Simulation summary

Within DFT-r2SCAN, In diffusion via vacancies in columbium carbide (Fm3̄m) (substitutional on the C site, paired with V_C) is found to have a Bader charge of In (in the lowest state) of -0.38 e, a magnetic moment of In (in the lowest state) of 0 μB, a relaxation volume (in the lowest state) of 17.3 Å³, a shortest In-Nb distance (in the lowest state) of 2.52 Å and a shortest In-C distance (in the lowest state) of 3.16 Å.
An O atom (bonded to 1 In and 2 Ga; to 2 In and 2 Ga without the defect; 2.22 Å from the defect) at an O vacancy holding two H (charge +2; as one H on metal and a hydroxyl; the missing O was bonded to 2 In and 2 Ga; nearest metals Ga at 1.9 Å, Ga at 2.4 Å, In at 2.5 Å, In at 3.0 Å and In at 3.4 Å) in amorphous mixed oxide of indium, gallium and zinc in the atomic proportions 2:3:1 was studied in HSE06 on r2SCAN geometries (remark: such values missed their lab check; a learned potential made the glass), where its quadrupole coupling C_Q of ¹⁷O equals 5.67 MHz.
Y_W in a-W₅₀Si₂₀N₃₀ (mean value over the sites sampled) was studied in RPBE on r2SCAN geometries (remark: not checked against measurements; a learned potential made the glass; some hops end in hardly any well; some hops differ from the host atom's; only 2 sites gave a value; sites were chosen for an easy hop of the host's atom), where its activation energy of the vacancy hop relative to W's own (barrier difference less binding) equals -0.56 eV.
Diffusion of interstitial Ag in hafnon (hafnium(IV) silicate) (path: the lowest for long-range travel along one line, charge 0) was studied in DFT-HSE06 (remark: a rival form or path lies close; not checked against measurements), where its migration volume (positive if pressure raises the barrier) equals -0.8 Å³.
A Ga atom (bonded to 4 O at 1.82 to 1.89 Å) (the lower in coupling of 2 such) in amorphous ternary oxide containing gallium and zinc in a mole ratio of 5 to 1 (quenched sample no. 7, free of defects) was studied in DFT-r2SCAN (remark: such values missed their lab check; a learned potential made the glass), where its quadrupole coupling C_Q of ⁷¹Ga equals 7.8 MHz and its field-gradient asymmetry η equals 0.69.
H transfer from adsorbed SiH₂CH₃ to the Ni/Si-terminated NiSi(010) surface (unit cell with b < a < c) to give SiHCH₃* and H* was studied in harmonic transition-state theory on optB88-vdW//rev-vdW-DF2 (remark: the same calculation in rev-vdW-DF2 missed its lab check on barriers; a bond is so stretched that an adsorbate may be little more than its pieces; the path may not begin at the reactant's pose; no saddle, as the path falls straight to the products), where its log10 of the forward rate constant in s⁻¹ (200 °C) equals 12.4, its log10 of the forward rate constant in s⁻¹ (300 °C) equals 12.6 and its log10 of the forward rate constant in s⁻¹ (400 °C) equals 12.6.
Within DFT-r2SCAN, B trapped at a vacancy in wolfram (Pm3̄n) (ground-state W vacancy site, 8 W around B, vacancy formation counted, B delivered from B₂H₆ with H₂ by-product) (remark: not checked against measurements) is found to have a solution energy (without zero-point energy) of 2.63 eV and a solution energy (with zero-point energy) of 2.25 eV.
a shorted parallel-plate capacitor made of (0001)-oriented WZ Al₀.₈₆B₀.₁₄N and (111)-oriented, silicon-terminated CoSi₂ electrodes (8 cation planes, ordered alloy with zigzag chains of the minority cation, fluorite-type CoSi₂ strained to the film, abrupt single-domain model) was studied in r2SCAN+rVV10 (remark: not checked against measurements), where its mean out-of-plane polar cation-anion offset in the bulk equals 0.56 Å.
Within DD-PBE0 on HSE06 geometries, the (F_O + Ca_Y) complex in cubic yttrium sesquioxide (Ia3̄) (charge -1, spin 1/2, on the Y site with 6 O at a mean 2.28 Å, about C1 symmetry, nucleus: O with 4 Y at 2.21 to 2.30 Å, 4.55 Å from the atom with the most spin) (remark: the sign means little, as η is near 1) is found to have a quadrupole coupling eQVzz/h of ¹⁷O of -1.08 MHz.
Within r2SCAN+rVV10, the band of the bend of OH bonded to Hf (2 modes per cell) at the reacting site before the step Hf-O-H* + Hf(NMe2)4 → Hf-O-Hf(NMe2)3* + HNMe2 (earlier: HfCl4 binds at O-H and loses Cl as HCl, then H2O replaces the grafted group's Cl with OH, releasing HCl (three times)) on hydroxylated (101) face of α-cristobalite SiO₂ with 4.9 OH nm⁻² present as single silanols (1.6 nm² supercell) (remark: not checked against measurements; less sure, as it couples to atoms that were held) is found to have an infrared intensity (per cell, field normal to the surface) of 7.5 km/mol.
Within ωB97X-D3(BJ), the gas-phase protolysis Sn(CH3)4 + N2H4 → Sn(NH2NH)(CH3)3 + CH4 is found to have a Sn-C distance (reacting bond in the first reactant) of 2.14 Å, a Sn-C Mayer bond order (reacting bond in the first reactant) of 1.02, a Hirshfeld charge on the Sn in the first reactant of 0.52 e, a H-N distance (reacting bond in the second reactant) of 1.02 Å and a H-N Mayer bond order (reacting bond in the second reactant) of 0.99.
Within HSE06 on r2SCAN geometries, an O atom (bonded to 1 In and 2 Ga at 1.85 to 2.17 Å) in amorphous In-Ga-Zn oxide (In:Ga:Zn = 3:2:1) (defect-free, quenched sample 7) (remark: such values missed their lab check; a learned potential made the glass) is found to have a quadrupole coupling C_Q of ¹⁷O of 5.57 MHz.
Within LAK ΔSCF on r2SCAN geometries, a Zn atom (with a share of the trapped electrons; neighbours O at 1.96, 1.98 and 2.23 Å; nearest metal Zn at 2.42 Å; 2.22 Å from the defect) at interstitial H (charge -1; as a hydroxyl; nearest metals Zn at 2.2 Å, Zn at 2.3 Å, Zn at 2.3 Å, Zn at 2.4 Å and Zn at 2.5 Å) in amorphous ternary oxide containing gallium and zinc in a mole ratio of 1 to 5 (remark: not checked against measurements; a learned potential made the glass; it may ionize in a larger cell; metals trap two of the electrons, and in HSE06 such forms are almost never as stable as charge +1; without the cell's charged background, about 0.2 eV higher per unit of positive charge) is found to have a core-level Zn 2p binding-energy shift (relative to its element's mean in the defect-free film) of -0.10 eV.
Within harmonic transition-state theory on r2SCAN+rVV10//rev-vdW-DF2, the reaction HMe-amd* → Me-amd* + H* on Al/Cu-terminated θ-CuAl2(101) (HMe-amd: N,N'-dimethylacetamidine, Me-amd: N,N'-dimethylacetamidinate) (remark: the same calculation in rev-vdW-DF2 missed its lab check on barriers) is found to have a log10 of the forward rate constant in s⁻¹ (200 °C) of 4.8, a log10 of the forward rate constant in s⁻¹ (300 °C) of 6.1, a log10 of the forward rate constant in s⁻¹ (400 °C) of 7.0, a log10 of the backward rate constant in s⁻¹ (300 °C, per site at unit coverages) of 2.1 and a log10 of the reaction probability per collision from the gas (300 °C) of 0.0.
Within DFT-r2SCAN, a Ga atom (bonded to 4 O; 3.16 Å from the defect) at interstitial H (charge +1; as a hydroxyl; nearest metals Zn at 2.4 Å, Ga at 2.7 Å, Zn at 2.8 Å, Ga at 2.8 Å and Zn at 2.9 Å) in amorphous InGaZnO4 of low density (5.53 g/cm³) (remark: such values missed their lab check; a learned potential made the glass) is found to have a quadrupole coupling C_Q of ⁷¹Ga of 14.8 MHz and a field-gradient asymmetry η of 0.43.
Within DD-r2SCAN, the (La_Zr + C_O) complex in ordered Hf₀.₅Zr₀.₅O₂ (Pc) (ordered alloy, lowest-energy configuration for each charge state) (remark: the supercell may bias an open shell's anisotropy; not checked against measurements) is found to have a lowest principal value of the elastic dipole (positive if it expands the crystal) (charge 0) of 15.8 eV, a middle principal value of the elastic dipole (positive if it expands the crystal) (charge 0) of 22.6 eV and a highest principal value of the elastic dipole (positive if it expands the crystal) (charge 0) of 27.0 eV.
the reaction Zr(CH3)2Cp2* → Zr(CH2)(CH3)Cp2* + H* on Al-terminated D023-ZrAl3(110) was studied in optB88-vdW//rev-vdW-DF2 (remark: this method puts whole depositions too far uphill), where its reaction energy (each species adsorbed separately) equals -0.74 eV.
a single Co adatom on Al(111) with Ru in a quarter of its top layer was studied in transition-state theory on RPBE (remark: not checked against measurements; the adatom is metastable, as it's lower once it enters or rearranges the surface; functionals disagree on its spin; the added element's arrangement is assumed; the prefactor is assumed, and may be tenfold off), where its rate per path of exchange with a surface atom (25 °C) equals 2.8e+10 s⁻¹, its rate per path of exchange with a surface atom (100 °C) equals 1e+11 s⁻¹ and its rate per path of exchange with a surface atom (250 °C) equals 5e+11 s⁻¹.
The (Hᵢ + Be_B) complex in cubic boron monoarsenide (F4̄3m) (charge 0, Cs symmetry, local vibrational mode: the 2nd highest of 5, mainly a stretch of As-H) was studied in DFT-r2SCAN, where its harmonic wavenumber equals 1231 cm-1, its harmonic wavenumber (64-site cell, one k-point) equals 1188 cm-1 and its harmonic wavenumber (D in place of the defect's H) equals 913 cm-1.
Within DFT-HSE06, a substitutional vanadium dopant in carbon (Fd3̄m) (charge -1, spin 1, about Td symmetry, nucleus: C with 4 C at 1.52 to 1.55 Å, 3.92 Å from the atom with the most spin, mean of 12 alike) is found to have a principal ¹³C hyperfine value (smallest in size) of -0.19 MHz, a principal ¹³C hyperfine value (middle in size) of -0.25 MHz, a principal ¹³C hyperfine value (largest in size) of 0.75 MHz and a core-polarization part of the isotropic ¹³C hyperfine coupling of -0.03 MHz.
crystalline silicon (Fd-3m) doped to 1.5×10²¹ cm⁻³ with substitutional titanium (3.12 atomic percent) (periodic dopants in the neutral charge state, lattice vectors of the r2SCAN-relaxed undoped host, spin-orbit effects omitted) was studied in DFT-r2SCAN (remark: not checked against measurements), where its shift on doping of the lowest level into which the valence band edge splits equals -0.202 eV, its spectral weight of the lowest level into which the valence band edge splits equals 81 %, its shift on doping of the second-lowest level into which the valence band edge splits equals 2.176 eV and its spectral weight of the second-lowest level into which the valence band edge splits equals 8 %.
a freestanding (110)-oriented rutile GeO₂ (P42/mnm) film 6 cation layers thick (p(2×1), clean surfaces, 2 La on Ge sites plus 1 O vacancy per 36 Å², dopants one cation layer below the surface) was studied in PBEsol on r2SCAN+rVV10 geometries (remark: not checked against measurements), where its solution energy (taking up hexagonal La2O3 and giving off rutile GeO2) equals 0.516 eV per La and its change on doping in the vacuum-level step (face near the dopants minus far face) equals -1.48 eV.
Within DFT-PBEsol, Zn_3 cluster on β-Si₃N₄(101̄0) with 4.5 NH₂ and 4.5 NH groups per nm² (lowest-energy isomer identified, without surface reaction) (remark: the same calculation in r2SCAN+rVV10 missed its lab check) is found to have a binding energy per atom against isolated adatoms (positive if bound) of 0.29 eV, an energy to detach one atom as an isolated adatom of 0.68 eV, an energy per atom relative to the bulk metal of 1.19 eV and a binding energy per atom against free atoms (positive if bound) of 0.40 eV.
An O atom (bonded to 1 Ga and 3 Zn; 3.59 Å from the defect) at interstitial H (charge -1; as a hydroxyl; nearest metals Zn at 2.6 Å, Ga at 2.7 Å, In at 2.7 Å, In at 2.7 Å and Zn at 3.1 Å) in amorphous In-Ga-Zn oxide (In:Ga:Zn = 2:1:1) was studied in LAK on r2SCAN geometries (remark: such values missed their lab check; a learned potential made the glass; it may ionize in a larger cell; metals trap two of the electrons, and in HSE06 such forms are almost never as stable as charge +1), where its quadrupole coupling C_Q of ¹⁷O equals -2.16 MHz.
(Y, W):HfO₂, antipolar orthorhombic Pbca, Y/(all cations) = 12.5%, W/(all cations) = 6.25% (fully relaxed, single Hf₂₆Y₄W₂O₆₄ SQS) was studied in r2SCAN+rVV10 (remark: not checked against measurements), where its energy relative to the polar Pca21 phase equals -10.8 meV per formula unit.
A free-standing 0.83 nm diameter [100] nanowire of ditantalum silicide (I4/mcm) (21-atom Ta₁₄Si₇ repeat unit) was studied in DFT-r2SCAN, where its share of the bulk's bonds lost in the ideal cut (bonds of up to 3.16 Å) equals 32 % and its share of undercoordinated atoms in the ideal cut equals 76 %.
An O atom (bonded to 3 Ga; 3.63 Å from the defect) at interstitial H (charge -1; as a hydroxyl; nearest metals Ga at 2.5 Å, Ga at 2.5 Å, Ga at 2.6 Å, Ga at 2.6 Å and Ga at 3.0 Å) in amorphous ternary oxide containing indium and gallium in a mole ratio of 1 to 5 was studied in HSE06 on r2SCAN geometries (remark: such values missed their lab check; a learned potential made the glass; metals trap two of the electrons, and in HSE06 such forms are almost never as stable as charge +1), where its quadrupole coupling C_Q of ¹⁷O equals 5.58 MHz.
Within PBEsol on r2SCAN+rVV10 geometries, a free-standing (010) slab of polar orthorhombic (Pca21) ZrO₂ with 6 cation layers (2×1 surface cell, polar axis c, bare, 1 La on the Zr sublattice and 1 interstitial H per 54 Å² cell, dopants in the outermost cation layer) (remark: the same calculation in r2SCAN+rVV10 missed its lab check; the doped film is only metastable with the dopants in the middle) is found to have a segregation energy from the film's middle (negative if favorable) of -1.416 eV per La.
a Si vacancy near the interface in a HfO₂/SiO₂/Si(110) stack (in Si, 2.8 Å from interface 1 (upper Si(110) face in contact with SiO₂), site coordinated by 4 Si) was studied in DFT-HSE06 (remark: one site in one model; a metastable level; includes a wider rearrangement of the stack; not converged with the cell's size; this method missed its lab check; includes rebonding), where its vertical level above valence band of Si (charge +2 to +1) equals 1.08 eV, its relaxation energy after the vertical transition (charge +2 to +1) equals 1.02 eV, its vertical level above valence band of Si (charge +1 to +2) equals -0.19 eV, its relaxation energy after the vertical transition (charge +1 to +2) equals 0.24 eV and its mass-weighted displacement ΔQ between the charge states (+2/+1) equals 15.4 amu^½ Å.
An ordered monolayer of the carboxylic acid C12H24O3 (R-COOH → RCOO* + H*, R = 11-hydroxyundecyl, H* on a surface anion) on bare m-ZrO₂(1̄11) surface was studied in rev-vdW-DF2 (remark: this kind of calculation missed its lab check), where its packing density with the lowest energy per molecule (out of 2.25 and 4.51) equals 2.25 molecules/nm².
perovskite-type BaTiO₃ in which 1 Ba are replaced by La and 1 Ba by K, per 8 formula units (lowest-energy configuration found, relaxed to zero stress, space group Cm) was studied in r2SCAN+rVV10 (remark: not checked against measurements), where its mean bond length of Ba equals 2.816 Å, its shortest bond of Ba equals 2.749 Å, its effective coordination number of Ba equals 11.9, its largest displacement of Ba from its ideal site equals 0.10 Å, its mean bond length of K equals 2.850 Å and its shortest bond of K equals 2.776 Å.
GaN (P63mc) with Bi on 1.39% of the N sites (6.1×10²⁰ cm⁻³) (periodic array of neutral dopants, at the undoped r2SCAN lattice, no spin-orbit coupling) was studied in TASK on r2SCAN geometries (remark: the same calculation in HSE06 missed its lab check; other states lie between the host-like edges), where its computed change in the band gap on doping (between the host-like band edges) equals 0.099 eV.